Calculated properties

When the (11-20) surface plane of Y2LuScO6 [P-6m2, hexagonal] (film thickness 7.2 Å) is calculated with r2SCAN+D3(BJ)-ATM, the surface energy is 1.49 J/m2.
When the (10-10) surface of Zr3Pt2PdZn3 [P-62m] (6.2 Å film) is calculated with DFT-r2SCAN, the surface energy is 2.10 J/m2.
We ran WC on the (110) surface of Sc2VC2 [C2/c] (9.1 Å film) and found that its density of states within about 0.2 eV of the Fermi level is 0.657 states/eV per atom.
When the (100) surface plane of cadmium diarsenide [P2_1/c, monoclinic] (film thickness 9.6 Å) is calculated with DFT-HSE06, the electron affinity is 3.35 eV.
When B3PAsSb [Cm] is calculated with PBEsol+D3(BJ), the hole mass (harmonic mean over directions) is 0.249 m_e.
When a two-dimensional (2D) nanosheet of ordered W0.5Mo0.5SeTe is calculated with HISS, the electron affinity is 3.72 eV.
We ran DFT-HSE06 on the (11-20) surface plane of Au2In2SnBi [R3m, rhombohedral] (film thickness 6.9 Å) (remark: doubtful: it includes the strain energy of another functional's geometry) and found that its surface energy is 0.54 J/m2.
We ran rVV10 on Nb3PtS8 [P-3m1, trigonal] and found that its volume is 20.2 Å³/atom.